DFT results

When Sc(Me-amd) adsorbed on Sc/Si-terminated ScSi(010) (axes c < a < b) (Me-amd: N,N'-dimethylacetamidinate) is calculated with r2SCAN+rVV10//rev-vdW-DF2 (remark: the same calculation in rev-vdW-DF2 missed its lab check; the program warned about an electronic state), the formation energy referenced to solid Sc and gas-phase CH4, NH3 and H2 is 2.82 eV.

We ran DFT-PBEsol on the surface monovacancy on fcc Rh(311) (in a larger cell of 165 sites, ideal cut) (remark: not checked against measurements) and found that its energy of formation, E_f, measured from the bulk is 0.53 eV.

We ran DFT-HSE06 on interstitial H near the interface of pseudomorphic Ge on Si(001) (2.7 Å into the Si from interface 1, bonded to 1 Ge + 1 Si at charge +1, bonded to 1 Si at charge -1, Fermi level at the VBM of Ge, against H2 molecules) (remark: one site in one model; not checked against measurements) and found that its formation energy, charge state 0 is 1.83 eV and its formation energy, charge state -1 is 1.31 eV.

We ran HSE06 (relaxed in HSE06) on N_O in amorphous In-Ga-Zn-O (In:Ga:Zn = 4:1:1) (at an O site originally bonded to In at 2.14 Å, In at 2.18 Å, In at 2.24 Å, In at 2.40 Å, Fermi level at the conduction band minimum, against ½N2 and ½O2) (remark: a learned potential made the glass; not checked against measurements, and a related check on crystals missed; one site in one model) and found that its formation energy of the defect in the +1 charge state is 5.44 eV, its formation energy of the defect in the 0 charge state is 4.80 eV and its formation energy of the defect in the -1 charge state is 4.17 eV.

When F interstitial in amorphous In-Zn-O (In:Zn = 1:2) (at a site where it rests at charge -1 as a fluoride ion, with F bonded to In at 2.16 Å, In at 2.23 Å, Fermi level at the conduction band minimum, against ½F2) is calculated with DD-PBE0 (remark: a learned potential made the glass; not checked against measurements; one site in one model), the formation energy of the defect in the -1 charge state is -3.36 eV.

We ran DD-PBE0 on the F-for-O substitution in amorphous In-Ga oxide with 1 In to every 5 Ga (mean over sites, Fermi level at the conduction band minimum, against ½F2 and ½O2) (remark: a learned potential made the glass; not checked against measurements) and found that its formation energy of the defect in the +1 charge state is 0.37 eV.

We ran DFT-r2SCAN on self-trapped holes (a peroxide at charge +2) in amorphous In-Ga-Zn oxide (In:Ga:Zn = 1:4:1) (on atoms within a few Å of an O site at the top of the valence band, originally bonded to Ga at 1.90 Å, Zn at 1.91 Å, Zn at 1.98 Å, Fermi level at the conduction band minimum, against the perfect film) (remark: a learned potential made the glass; not checked against measurements, and a related check on crystals missed; one site in one model; includes a lasting rearrangement of the glass; the holes would rather be in the valence band) and found that its formation energy of the defect in the +2 charge state is 4.37 eV.

When SiHCH3(ads) on Mo3Si(110) with Si termination is calculated with RPBE//rev-vdW-DF2 (remark: the same calculation in rev-vdW-DF2 missed its lab check; some starts fell apart, so it may be short-lived), the E_form (ref. CH4(g), SiH4(g), H2(g)) is -0.32 eV.